Formula & Space group & Method & Calculated band gap [eV] \\
\hline
triclinic C$_{18}$H$_{10}$Cl$_{2}$O$_{2}$Te$_{2}$ & P$\bar{1}$ & r²SCANh & 1.48 \\